Formula & System & Functional & Magnetization M [μB/atom] \\
\hline
CoO$_{2}$ (cobalt dioxide) & 2D sheet, 180°-twisted bilayer, O-on-O stacking & r²SCAN+rVV10 & 0.33 \\